DFT results

At the vdW-DF-cx level, a (110)-oriented intermetallic Ta3W2Mo surface (P4/mmm) (6.8-Å-thick slab) shows a density of states within about 0.2 eV of the Fermi energy of 0.981 states/eV per atom.
At the r²SCAN level, a (11-20)-oriented intermetallic Ir2PdNi surface (R-3m) (6.7-Å-thick slab) shows a density of states within about 0.2 eV of the Fermi energy of 1.684 states/eV per atom.
At the GGA-PBEsol level, a (100)-oriented intermetallic Ag2In2Sn surface (P4/mbm) (16.4-Å-thick slab) (remark: doubtful) shows a density of states within about 0.2 eV of the Fermi energy of 0.370 states/eV per atom.
At the AM05 level, Pt3Au (Pmmm) shows a density of states within about 0.2 eV of the Fermi energy of 1.456 states/eV per atom and an average Fermi velocity of 2.962 10⁵ m/s.
At the HISS+SOC level, a (110)-oriented intermetallic Zr3Au surface (P4/mmm) (9.0-Å-thick slab) shows a density of states within about 0.2 eV of the Fermi energy of 0.914 states/eV per atom.
According to TASK, the (10-10) surface of Hf6GaBi2 (P-62m) (13.1 Å film) has a density of states within about 0.2 eV of the Fermi energy of 0.697 states/eV per atom.
At the r2SCAN+SOC level, a (10-10)-oriented intermetallic Zr3PtPd2Al3 surface (P-62m) (11.9-Å-thick slab) shows a density of states within about 0.2 eV of the Fermi energy of 0.626 states/eV per atom.
At the HSE level, intermetallic Y3Cu2 (Cmmm) shows a density of states within about 0.2 eV of the Fermi energy of 0.675 states/eV per atom.
At the GGA-PBEsol level, terbium silver silicide (TbAg2Si2) (I4/mmm) shows a density of states within about 0.2 eV of the Fermi energy of 1.821 states/eV per atom, a spin polarization near the Fermi level of -87.80 % and a maximum local spin moment of 5.846 μ_B.
According to r2SCAN-L, a (110)-oriented intermetallic MoIr surface (P4/mmm) (9.7-Å-thick slab) has a density of states within about 0.2 eV of the Fermi energy of 0.969 states/eV per atom.
According to r2SCAN+rVV10, V4ZnGeC2 (P-6m2) has a density of states within about 0.2 eV of the Fermi energy of 0.569 states/eV per atom.
At the vdW-DF-cx level, a (110)-oriented intermetallic Hf2MoPd surface (P4/mmm) (9.3-Å-thick slab) shows a density of states within about 0.2 eV of the Fermi energy of 1.060 states/eV per atom.